According to DFT-r2SCAN, W2RhIr (Pmmm) has a plasma frequency of 6.93 eV, a Fermi velocity vF (rms) of 8.14 ×10⁵ m/s, an electrical resistivity times electron MFP of 8.74 ×10⁻¹⁶ Ω m², a plasma frequency along the direction where it is lowest of 6.64 eV, a plasma frequency along the direction where it is highest of 7.18 eV and a ρλ product along the best axis of 7.94 ×10⁻¹⁶ Ω m².
At the DFT-r2SCAN level, Zr3Cu4Ge6 (I4/mmm) shows an interband ε2 at 0.5 eV of 54, an interband ε2 at 0.75 eV of 41, an interband ε2 at 1 eV of 40, an interband ε2 at 1.25 eV of 35, an interband ε2 at 1.5 eV of 35 and an interband ε2 at 2 eV of 23.
According to r2SCAN+U, Sr₂LuUO₆ (No. 225) has an energy above the convex hull of 82 meV/atom and a ρ_calc of 7.22 g/cm^3.
At the r2SCAN+rVV10 level, La6SbS5 (C2/m) shows a width of the hyperbolic region of 0.00 eV and a mean interband ε″ (800–2500 nm) of 11.